Calculated properties

Calculations on the reaction MoCl5 → MoCl4* + Cl* at a full inhibitor layer of 1,3-diisopropylimidazol-2-ylidene (bound by IiPr → C9H15N2* + ½ H2; 2.0 per nm²) on bare Mo(110) (1.54 nm² cell, gas at 10 Pa) with transition-state theory on optB88-vdW//r2SCAN+rVV10 (remark: not checked against measurements; each molecule is taken to wait as the bound ion; from a constrained structure, not a true saddle; the adsorbed precursor is ionized, so this holds only at about one per cell; the product can fall back, so it assumes a further step that takes 1 s; the reference layer relaxed to a lower form; with estimated vibrations) yield a log10 of the net rate per site in s⁻¹, ignoring competing reactions (250 °C) of -2.6, a log10 of the net rate per site in s⁻¹, ignoring competing reactions (400 °C) of -2.3 and a log10 of the net rate per site in s⁻¹, ignoring competing reactions (550 °C) of -2.1.
Calculations on the reaction O-H* + MoO2Cl2 → O-MoO2Cl* + HCl at a full inhibitor layer of (dimethylamino)dimethyl(3,3,3-trifluoropropyl)silane (bound by SiMe2(C2H4CF3)(NMe2) + H* → SiC5H10F3* + C2H7N; 1.8 per nm²) on a-Al$_{2}$O$_{3}$ slab with 7.2 surface OH per nm² (1.11 nm² cell, gas at 10 Pa) with transition-state theory on optB88-vdW//r2SCAN+rVV10 (remark: not checked against measurements; from a constrained structure, not a true saddle; one patch of a glass that a learned potential made; the separated products may be too high; the slab has a lower form; with estimated vibrations) yield a log10 of the net rate per site in s⁻¹, ignoring competing reactions (250 °C) of -6.2, a log10 of the net rate per site in s⁻¹, ignoring competing reactions (400 °C) of -5.3 and a log10 of the net rate per site in s⁻¹, ignoring competing reactions (550 °C) of -4.7.
With transition-state theory on r2SCAN+rVV10, we obtain for the reaction [C2H6N]* + Ru(cymene)(chd) → [C2H6N]Ru(cymene)* + chd (Ru(cymene)(chd) = (1,3-cyclohexadiene)(p-cymene)ruthenium) at a full inhibitor layer of bis(dimethylamino)dimethylsilane (bound by SiMe2(NMe2)2 → SiC4H12N* + C2H6N*; 1.1 per nm²), less one molecule per cell, on bare TiN(100) surface (1.78 nm² cell, gas at 10 Pa) (remark: not checked against measurements; from a constrained structure, not a true saddle; its electronic state is in doubt; the final products' energy is unknown; with estimated vibrations) a log10 of the net rate per site in s⁻¹, ignoring competing reactions (150 °C) of -34.7, a log10 of the net rate per site in s⁻¹, ignoring competing reactions (250 °C) of -28.2 and a log10 of the net rate per site in s⁻¹, ignoring competing reactions (350 °C) of -24.1.
With transition-state theory on optB88-vdW//r2SCAN+rVV10, we obtain for the reaction [C6H5N]H* + AlMe2(OiPr) → [C6H5N]AlMe(OiPr)* + CH4 (AlMe2(OiPr) = isopropoxodimethylaluminium) at a full inhibitor layer of aniline (bound by aniline → C6H6N* + ½ H2; 2.7 per nm²) on W (110), bare (1.48 nm² cell, gas at 10 Pa) (remark: not checked against measurements; with estimated vibrations) a log10 of the net rate per site in s⁻¹, ignoring competing reactions (150 °C) of -2.6, a log10 of the net rate per site in s⁻¹, ignoring competing reactions (250 °C) of -2.4 and a log10 of the net rate per site in s⁻¹, ignoring competing reactions (350 °C) of -2.4.
With transition-state theory on optB88-vdW//r2SCAN+rVV10, we obtain for the reaction HfCl4 → HfCl3* + Cl* at a full inhibitor layer of benzotriazole (bound by benzotriazole + OH* → C6H4N3* + H2O; 4.2 per nm²), less one molecule per cell, on a-HfO$_{2}$ slab with 6.7 surface OH per nm² (1.19 nm² cell, gas at 10 Pa) (remark: not checked against measurements; from a constrained structure, not a true saddle; one patch of a glass that a learned potential made; other bonds change too; the product can fall back, so it assumes a further step that takes 1 s; the top may be a constrained point on the way into the layer; with estimated vibrations) a log10 of the net rate per site in s⁻¹, ignoring competing reactions (150 °C) of 0.1, a log10 of the net rate per site in s⁻¹, ignoring competing reactions (250 °C) of -2.5 and a log10 of the net rate per site in s⁻¹, ignoring competing reactions (350 °C) of -4.2.
With transition-state theory on ωB97M-V//r2SCAN+rVV10, we obtain for the reaction Ru(cymene)(chd·H)* + H2 → RuH(cymene)(chd·H)* + H* (with that H on an atom that held the fragment) on amorphous SiO2 with 4.1 OH per nm², carrying the product of O-H* + Ru(cymene)(chd) → O-Ru(cymene)(chd·H)* (1.45 nm² cell, gas at 10 Pa) (remark: not checked against measurements; a by-product's leaving isn't counted; a lower path may exist; a product has no bond to the surface, and might desorb; one patch of a glass that a learned potential made; other bonds change too; the precursor's own reaction is doubtful; the product can fall back, so it assumes a further step that takes 1 s; the slab has a lower form) a log10 of the net rate per site in s⁻¹, ignoring competing reactions (150 °C) of -10.1, a log10 of the net rate per site in s⁻¹, ignoring competing reactions (250 °C) of -7.7, a log10 of the net rate per site in s⁻¹, ignoring competing reactions (350 °C) of -6.5 and a log10 of the net rate per site in s⁻¹, ignoring competing reactions (450 °C) of -7.0.
With transition-state theory on rev-vdW-DF2//r2SCAN+rVV10, we obtain for the reaction Ru(tmm)(CO)3 → Ru(tmm)(CO)2* + CO* (Ru(tmm)(CO)3 = tricarbonyl(trimethylenemethane)ruthenium) at a full inhibitor layer of octylphosphonic acid (bound by OctPO3H2 → PC8H18O3* + ½ H2; 5.4 per nm²), less one molecule per cell, on bare Cu(111) (1.48 nm² cell, gas at 10 Pa) (remark: not checked against measurements; a structure isn't fully relaxed; a surface atom is drawn up, over an unknown barrier; from a constrained structure, not a true saddle; the final products' energy is unknown; the inhibitors move aside, over an unknown barrier; the reference layer relaxed to a lower form; with estimated vibrations) a log10 of the net rate per site in s⁻¹, ignoring competing reactions (150 °C) of -44.9, a log10 of the net rate per site in s⁻¹, ignoring competing reactions (250 °C) of -36.5 and a log10 of the net rate per site in s⁻¹, ignoring competing reactions (350 °C) of -30.8.
Calculations on the reaction [C5H7O2]* + Ru(C6H6)(chd) → [C5H7O2]Ru(C6H6)* + chd (Ru(C6H6)(chd) = (benzene)(1,3-cyclohexadiene)ruthenium) at a full inhibitor layer of acetylacetone (enol) (bound by Hacac + NH2* → C5H7O2* + NH3; 3.4 per nm²) on amorphous Si3N4 with 4.3 NH2 and 4.3 NH per nm² (1.16 nm² cell, gas at 10 Pa) with transition-state theory on r2SCAN+rVV10 (remark: not checked against measurements; from a constrained structure, not a true saddle; its edge-sharing tetrahedra may be unusually reactive; one patch of a glass that a learned potential made; the products lie above the transition state; the slab has a lower form; with estimated vibrations) yield a log10 of the net rate per site in s⁻¹, ignoring competing reactions (150 °C) of -29.3, a log10 of the net rate per site in s⁻¹, ignoring competing reactions (250 °C) of -23.0 and a log10 of the net rate per site in s⁻¹, ignoring competing reactions (350 °C) of -19.0.
With transition-state theory on optB88-vdW//r2SCAN+rVV10, we obtain for the reaction Ru(tmm)(CO)3 → Ru(tmm)(CO)2* + CO (Ru(tmm)(CO)3 = tricarbonyl(trimethylenemethane)ruthenium) at a full inhibitor layer of pyridine (bound by pyridine → C5H4N* + H*; 2.0 per nm²), less one molecule per cell, on amorphous MoO$_{3}$ with 4.1 OH/nm² (model of the native oxide on Mo) (1.46 nm² cell, gas at 10 Pa) (remark: not checked against measurements; from a constrained structure, not a true saddle; one patch of a glass that a learned potential made; with estimated vibrations) a log10 of the net rate per site in s⁻¹, ignoring competing reactions (150 °C) of -9.9, a log10 of the net rate per site in s⁻¹, ignoring competing reactions (250 °C) of -7.9 and a log10 of the net rate per site in s⁻¹, ignoring competing reactions (350 °C) of -6.6.
Calculations on the reaction MoO2(acac)* + H2 → MoHO2* + Hacac on hydroxylated monoclinic ZrO2(-111), with 4.5 bridging OH per nm², carrying the product of O-H* + MoO2(acac)2 → O-MoO2(acac)* + Hacac (1.33 nm² cell, gas at 10 Pa) with transition-state theory on HSE06-D3(BJ)//r2SCAN+rVV10 (remark: not checked against measurements) yield a log10 of the net rate per site in s⁻¹, ignoring competing reactions (150 °C) of -13.5, a log10 of the net rate per site in s⁻¹, ignoring competing reactions (250 °C) of -10.4, a log10 of the net rate per site in s⁻¹, ignoring competing reactions (350 °C) of -8.3 and a log10 of the net rate per site in s⁻¹, ignoring competing reactions (450 °C) of -6.7.
Calculations on the reaction Mo(CO)3(cht·H)* + H2 → MoH(CO)3* + cht·H2 on amorphous TiO₂ with 4.1 OH·nm⁻² following the surface reaction O-H* + Mo(cht)(CO)₃ → O-Mo(CO)₃(cht·H)* (surface cell area 1.46 nm², p = 10 Pa) with transition-state theory on HSE06-D3(BJ)//r2SCAN+rVV10 (remark: not checked against measurements; one patch of a glass that a learned potential made; with estimated vibrations) yield a log10 of the net rate per site in s⁻¹, ignoring competing reactions (150 °C) of -8.6, a log10 of the net rate per site in s⁻¹, ignoring competing reactions (250 °C) of -6.5, a log10 of the net rate per site in s⁻¹, ignoring competing reactions (350 °C) of -5.0 and a log10 of the net rate per site in s⁻¹, ignoring competing reactions (450 °C) of -3.9.
With transition-state theory on r2SCAN+rVV10, we obtain for the reaction [C5H6O2]H* + Ru(acac)2(CO)2 → [C5H6O2]Ru(acac)(CO)2* + Hacac (Ru(acac)2(CO)2 = bis(acetylacetonato)dicarbonylruthenium) at a full inhibitor layer of acetylacetone (enol) (bound by Hacac → C5H7O2* + ½ H2; 2.5 per nm²) on Ru (0001), bare (1.57 nm² cell, gas at 10 Pa) (remark: not checked against measurements; an unconfirmed saddle; the separated products may be too high; with estimated vibrations) a log10 of the net rate per site in s⁻¹, ignoring competing reactions (150 °C) of -21.1, a log10 of the net rate per site in s⁻¹, ignoring competing reactions (250 °C) of -17.7 and a log10 of the net rate per site in s⁻¹, ignoring competing reactions (350 °C) of -15.4.
With transition-state theory on ωB97M-V//r2SCAN+rVV10, we obtain for the reaction O-H* + HfCl4 → O-HfCl3* + HCl at a full inhibitor layer of (dimethylamino)trimethylsilane (bound by SiMe3(NMe2) + H* → SiC3H9* + C2H7N; 2.8 per nm²) on OH-terminated wurtzite ZnO(0001) with a bridging hydroxyl density of 5.6 nm⁻² (1.44 nm² cell, gas at 10 Pa) (remark: not checked against measurements; a surface atom is drawn up, over an unknown barrier; from a constrained structure, not a true saddle; other bonds change too; the polar slab has an unscreened field; the top may be a constrained point on the way into the layer; with estimated vibrations) a log10 of the net rate per site in s⁻¹, ignoring competing reactions (150 °C) of -3.0, a log10 of the net rate per site in s⁻¹, ignoring competing reactions (250 °C) of -2.6 and a log10 of the net rate per site in s⁻¹, ignoring competing reactions (350 °C) of -2.2.
Calculations on the reaction Mo(C6H6)(C6H6·H)* + H2 → MoH(C6H6)(C6H6·H)* + H* (with that H on an atom that held the fragment) on a-Ta$_{2}$O$_{5}$:OH (4.7 per nm²) with O-Mo(C$_{6}$H$_{6}$)(C$_{6}$H$_{6}$·H)* from the O-H* + Mo(C$_{6}$H$_{6}$)$_{2}$ step (1.27 nm² cell, gas at 10 Pa) with transition-state theory on rev-vdW-DF2//r2SCAN+rVV10 (remark: not checked against measurements; a by-product's leaving isn't counted; a lower path may exist; a product has no bond to the surface, and might desorb; one patch of a glass that a learned potential made; other bonds change too; the product can fall back, so it assumes a further step that takes 1 s; the slab has a lower form; with estimated vibrations) yield a log10 of the net rate per site in s⁻¹, ignoring competing reactions (150 °C) of -11.9, a log10 of the net rate per site in s⁻¹, ignoring competing reactions (250 °C) of -11.2, a log10 of the net rate per site in s⁻¹, ignoring competing reactions (350 °C) of -11.1 and a log10 of the net rate per site in s⁻¹, ignoring competing reactions (450 °C) of -10.9.
Calculations on the reaction O-H* + RuO4 → O-RuO3(OH)* on hexagonal La$_{2}$O$_{3}$(0001) surface with a hydroxyl density of 10.0 OH/nm² (1.20 nm² cell, gas at 10 Pa) with transition-state theory on HSE06-D3(BJ)//r2SCAN+rVV10 (remark: r2SCAN+rVV10 missed its lab check on sticking probabilities; an electron probably moves on adsorption; its electronic state is in doubt; the product can fall back, so it assumes a further step that takes 1 s; the slab has a lower form; the surface has many forms, and lower ones may exist; with estimated vibrations) yield a log10 of the net rate per site in s⁻¹, ignoring competing reactions (150 °C) of -9.0, a log10 of the net rate per site in s⁻¹, ignoring competing reactions (250 °C) of -9.9, a log10 of the net rate per site in s⁻¹, ignoring competing reactions (350 °C) of -10.4 and a log10 of the net rate per site in s⁻¹, ignoring competing reactions (450 °C) of -10.8.
Calculations on the reaction aniline → C6H6N* + H* (by C-H scission, on the surface's metal atoms) on bare cubic TaN(100), distorted (1.54 nm² cell, gas at 10 Pa) with transition-state theory on r2SCAN+rVV10 (remark: this method missed its lab check on sticking probabilities; a structure isn't fully relaxed; assumes that the H is carried off; its electronic state is in doubt; the ideal slab's distortion is peculiar to this cell) yield a log10 of the net rate per site in s⁻¹, ignoring competing reactions (150 °C) of -1.1, a log10 of the net rate per site in s⁻¹, ignoring competing reactions (250 °C) of 1.7, a log10 of the net rate per site in s⁻¹, ignoring competing reactions (350 °C) of 3.5 and a log10 of the net rate per site in s⁻¹, ignoring competing reactions (450 °C) of 4.2.
Calculations on the reaction MoF6 → MoF6* (in which the surface's Si-Ge bond parts) on Si0.5Ge0.5(100), with OH on each dimer's Si and H on its Ge, on alternate sides of the row (1.22 nm² cell, gas at 10 Pa) with transition-state theory on optB88-vdW//r2SCAN+rVV10 (remark: r2SCAN+rVV10 missed its lab check on sticking probabilities; a spin crossing wasn't calculated; an electron probably moves on adsorption; its electronic state is in doubt; one random arrangement of the alloy; other bonds change too; the path was followed in a higher electronic state; with estimated vibrations) yield a log10 of the net rate per site in s⁻¹, ignoring competing reactions (150 °C) of 3.4, a log10 of the net rate per site in s⁻¹, ignoring competing reactions (250 °C) of 3.5, a log10 of the net rate per site in s⁻¹, ignoring competing reactions (350 °C) of 1.9 and a log10 of the net rate per site in s⁻¹, ignoring competing reactions (450 °C) of 0.0.
With transition-state theory on r2SCAN+rVV10, we obtain for the reaction Ru(C6H6)(chd) → C12H13Ru* + H* (by C-H scission; Ru(C6H6)(chd) = (benzene)(1,3-cyclohexadiene)ruthenium) on bare C54-TiSi$_{2}$(001) slab (1.57 nm² cell, gas at 10 Pa) (remark: this method missed its lab check on sticking probabilities; a higher saddle may lie on the way; assumes that the H is carried off; the adsorbed molecule has a nearly broken bond; the slab has a lower form) a log10 of the net rate per site in s⁻¹, ignoring competing reactions (150 °C) of 4.2, a log10 of the net rate per site in s⁻¹, ignoring competing reactions (250 °C) of 4.2, a log10 of the net rate per site in s⁻¹, ignoring competing reactions (350 °C) of 4.1 and a log10 of the net rate per site in s⁻¹, ignoring competing reactions (450 °C) of 4.1.